When the (10-10) surface of Sc2S3 in R-3c (5.5 Å film) is calculated with PBEsol, the computed lowest direct bandgap is 1.787 eV. When bulk Sc2S3 (Fddd) is measured, the band gap is 2.8 eV.

We ran LDA on the MgCd2Se3(10-10) surface in #164 (3.4 Å film) and found that its computed electronic band gap is 0.63 eV.

When a sulfur-for-fluorine substitution (S_F) (3-fold site) in Na2ThF6 in #150 (1 in 18) is calculated with HSE06, the computed maximum gap around the Fermi energy is 3.837 eV, the computed HOMO-LUMO gap is 2.129 eV, the total spin moment ms of the cell is 1 Bohr magnetons and the largest local magnetic moment (spin contribution) is 0.742 Bohr magnetons.

We ran r2SCAN on the Sc3GeTe2(010) surface in #15 (6.0 Å film) and found that its computed electronic band gap is 0.00 eV.

When a carbon-for-oxygen substitution (C_O) (site 3 of 8) in SiO2 (silicon(IV) oxide) in #1 (1 in 32) is calculated with PBEsol+SOC, the total spin moment ms of the cell is 2.002 Bohr magnetons, the largest local magnetic moment (spin contribution) is 0.834 Bohr magnetons and the largest single-atom μ_orb (magnitude) is 0.000 Bohr magnetons.

When K4InGa3S8 in #1 is calculated with HSEsol, the computed electronic band gap is 3.49 eV.

We ran r2SCAN on a platinum-for-palladium substitution (Pt_Pd) in CaPd3Au2 in #191 (5.56% Pt) and found that its D(E) averaged from about 0.4 eV below to about 0.4 eV above EF is 0.515 states/eV per atom.

When MgCd3S3Se in #156 is calculated with r2SCAN+D3(BJ), the computed maximum gap around the Fermi energy is 1.538 eV and the computed HOMO-LUMO gap is 1.538 eV.